compound; case; theory; remark; log10 of the Eyring rate per bond in s⁻¹ (80 °C, 1 mol/L of etchant)
the aqueous cleavage of the Si-Cl bond of Si(SiH3)3-Cl (a cluster model of silicon after a halogen's etch) by F⁻; 4 further explicit waters, etchant at 1 mol/L, associative path; r2SCAN-D4/SMD//B3LYP-D4; "this method missed its lab check; the change with temperature is unreliable; rough, as its top isn't a saddle"; 7.2
Ge(OH)2F-SiH3 + HO2⁻ reaction in aqueous solution (Ge–Si bond oxidation, SiGe cluster model); 3 more waters included explicitly, 1 mol dm⁻³ etchant, oxidation proceeds stepwise; ωB97M-V/C-PCM//B3LYP-D4; "this method missed its lab check; the change with temperature is unreliable; another path, with a much lower barrier, may be taken instead; ωB97M-V's barriers for Ge and SiGe are far above those from measured etch rates"; 7.3
the aqueous cleavage of the B-O bond of B(OH)2-OSi(OH)3 (a cluster model of borosilicate glass) by HF; 4 further explicit waters, etchant at 1 mol/L, associative path; ωB97M-V/C-PCM//B3LYP-D4; "this method missed its lab check; the change with temperature is unreliable"; 2.6
the aqueous cleavage of the Si-O bond of Si(OH)3-OH by HF; 6 further explicit waters, etchant at 1 mol/L, associative path; ωB97M-V/C-PCM//B3LYP-D4; "this method missed its lab check; the change with temperature is unreliable"; 1.8